formula, symmetry, system, theory, result
lutetium tantalate (LuTaO4), I4_1/amd, -, vdW-DF-C09, me* 0.51 m_e
ZnBa3Se4, R-3c, "[0001] axis strained by +1.6%, remaining dimensions unchanged", HSE06, calculated band-gap energy 2.71 eV